Computed values

compound & case & theory & remark & bond length d(W-O) [angstrom] & minimum bond distance r$_{min}$(W–W) [angstrom] & longest W–W bond length [angstrom] & bond length between surface W and adsorbate Cl [angstrom] \\
\hline
W(110), with half a layer of O in threefold hollows (2×1) & surface W atom (bonded to O and 10 W, and to Cl of the adsorbate; 1.1 Å below the adsorbate-free surface's top heavy atom; one of 2 alike) beside the adsorbed product of the step MoO2Cl2 → MoO2Cl* + Cl*, coverage 0.88 per nm² & r2SCAN+rVV10 & the product may have lower forms & 2.15 & 2.62 & 3.30 & 2.63 \\